transition-state theory on r2SCAN+rVV10 predicts that dicarbonyl(cyclopentadienyl)(ethyl)ruthenium adsorbed on a full inhibitor layer of aniline (bound by aniline → C6H6N* + ½ H2; 1.9 per nm²), less one molecule per cell, on bare Ru(0001) (1.57 nm² cell) (remark: not checked against measurements; with estimated vibrations) has an Arrhenius E_des for intact molecular desorption at 250 °C of 3.22 eV, a base-10 logarithm of the Arrhenius A factor for non-dissociative desorption in s⁻¹ at 250 °C of 19.9, a log10[k_des,mol (s⁻¹)] at 150 °C of -18.5, a log10[k_des,mol (s⁻¹)] at 250 °C of -11.2 and a log10[k_des,mol (s⁻¹)] at 350 °C of -6.2.

transition-state theory on r2SCAN+rVV10 predicts that triisobutylaluminium adsorbed on amorphous SiO2 film surface with an areal OH density of 4.1/nm² (1.45 nm² supercell) (remark: not checked against measurements; one patch of a glass that a learned potential made; the slab has a lower form) has an Arrhenius E_des for intact molecular desorption at 250 °C of 1.41 eV, a base-10 logarithm of the Arrhenius A factor for non-dissociative desorption in s⁻¹ at 250 °C of 19.5, a log10[k_des,mol (s⁻¹)] at 150 °C of 2.7, a log10[k_des,mol (s⁻¹)] at 250 °C of 5.9, a log10[k_des,mol (s⁻¹)] at 350 °C of 8.1 and a log10[k_des,mol (s⁻¹)] at 450 °C of 9.6.

transition-state theory on HSE06-D3(BJ)//r2SCAN+rVV10 predicts that bis(ethylcyclopentadienyl)ruthenium adsorbed on a full inhibitor layer of pivalic acid (bound by tBuCOOH + NH2* → C5H9O2* + NH3; 3.4 per nm²), less one molecule per cell, on a-Si3N4 slab terminated by NH2 (4.3 nm⁻²) and NH (4.3 nm⁻²) (1.16 nm² supercell) (remark: not checked against measurements; one patch of a glass that a learned potential made; the slab has a lower form; with estimated vibrations) has an Arrhenius E_des for intact molecular desorption at 250 °C of 0.74 eV, a log10[k_des,mol (s⁻¹)] at 150 °C of 9.4, a log10[k_des,mol (s⁻¹)] at 250 °C of 11.1 and a log10[k_des,mol (s⁻¹)] at 350 °C of 12.2.

transition-state theory on optB88-vdW//r2SCAN+rVV10 gives GeCl4 adsorbed on amorphous Al2O3 film surface with an areal OH density of 7.2/nm² (1.11 nm² supercell) (remark: not checked against measurements; includes a surface proton's move; one patch of a glass that a learned potential made; the slab has a lower form) an Arrhenius E_des for intact molecular desorption at 250 °C of 0.79 eV, a log10[k_des,mol (s⁻¹)] at 150 °C of 7.7, a log10[k_des,mol (s⁻¹)] at 250 °C of 9.5, a log10[k_des,mol (s⁻¹)] at 350 °C of 10.7 and a log10[k_des,mol (s⁻¹)] at 450 °C of 11.5.

transition-state theory on optB88-vdW//r2SCAN+rVV10 predicts that (dimethylamino)dimethyl(3,3,3-trifluoropropyl)silane adsorbed on bare W(110) surface (1.13 nm² supercell) (remark: not checked against measurements) has an Arrhenius E_des for intact molecular desorption at 250 °C of 1.26 eV, a log10[k_des,mol (s⁻¹)] at 150 °C of 5.0, a log10[k_des,mol (s⁻¹)] at 250 °C of 7.9, a log10[k_des,mol (s⁻¹)] at 350 °C of 9.9 and a log10[k_des,mol (s⁻¹)] at 450 °C of 11.2.